Calculated properties

ordered Hf0.5Zr0.5O2 (P21/c, monoclinic) was studied in GGA-PBE, where its heat of formation equals -3.41 eV per atom.